Computed values

hybrid DFT (HSE06) predicts that an aluminum–chromium defect pair (Al_Si–Cr_i) in Si has a complex binding energy (Fermi level at the valence band maximum, energy released on pairing) of 0.90 eV, a complex binding energy (Fermi level in the middle of the gap, energy released on pairing) of 0.63 eV, a complex binding energy (Fermi level at the conduction band minimum, energy released on pairing) of 0.63 eV and a complex binding energy (neutral pair from neutral constituents, energy released on pairing) of 1.77 eV.

r²SCAN+rVV10 predicts that monoclinic Cu2Se in C2/m, monoclinic has an energy cost of exfoliation per unit area (ΔE_exf) of 25.6 meV Å⁻², an exfoliation energy of 61 meV/atom, a N(EF) of the monolayer of 0.16 per eV per atom, a monolayer band overlap of 0.19 eV and a monolayer work function of 4.66 eV.

r²SCAN with HSE06 band edges predicts that I on Se's site in ScSe2 in C2/m (site 4i at 0.19 0 0.72) has a (1+/0) thermodynamic transition level above the valence band edge of 0.88 eV and a (1+/0) thermodynamic transition level below the conduction band edge of 0.02 eV.

DFT (r2SCAN) gives Ti2TlC MAX phase a DOS at EF with SOC of 0.30 per eV per atom.

r²SCAN with HSE06 band edges predicts that a promethium dopant on a bismuth site in BGO (Bi4Ge3O12) (defect formation energy minimized over growth conditions) has a midgap formation energy of 0.31 eV.

hybrid DFT (HSE06) predicts that a random alloy of Sr0.25Ba0.75Bi2Ta2O9 in I4/mmm (remark: The cell didn't keep the structure that is given, since the atoms of one kind of site moved 0.51 Å together, so its values are those of a distorted form) has a calculated band gap with SOC of 3.33 eV and a calculated direct gap Eg^dir of 3.87 eV.

DFT (r2SCAN) predicts that the (100) surface of YPt3B in P4mm (ending in YPt over Pt2B) has a workfunction of 3.63 eV.

r²SCAN with HSE06 band edges gives a missing oxygen atom in orthorhombic Ag2WO4 in Pnnm, orthorhombic (Wyckoff position 8h (0.19, 0.42, 0.26)) (remark: further charges may be stable) a 0–0 transition energy for hole capture starting from charge state 0 of 1.50 eV, a dFC (hole capture, initial charge state 0) of 0.72 eV, a ⟨ħω⟩ (h⁺ capture, initial q = 0) of 32 meV, a classical barrier height Eb for nonradiative h⁺ capture at q = 0 of 0.21 eV, a PL peak position for radiative hole capture by the 0 charge state of 0.77 eV and a photoluminescence linewidth at 300 K for recombination of a valence-band hole with the defect in charge state 0 of 0.48 eV.